Compound; Space group; Functional; Average DOS within approximately ±0.2 eV of the Fermi level [states/eV per atom]; Polycrystalline shear modulus in the Voigt-Reuss-Hill approximation [GPa]; Aggregate Young's modulus Y (VRH) [GPa]; Poisson's ratio (Hill); Longitudinal wave speed cL in a polycrystal [km/s]; Transverse acoustic velocity vT in polycrystalline form [km/s]
monoclinic intermetallic Sr2Pt2InSn3; #8; GGA-PBEsol; 0.376; 30.24; 77.94; 0.289; 3.380; 1.841